DFT results

Crystal, System, Functional, Remark, "E_form (ref. Al(s), CH4(g)) [eV]"
AlH(CH3) adsorbed on Al-terminated RuAl(100) precovered with 2.5 Me-amd per nm², "1.61 nm² cell, Me-amd: N,N'-dimethylacetamidinate", rev-vdW-DF2, this method missed its lab check on clean surfaces, 0.08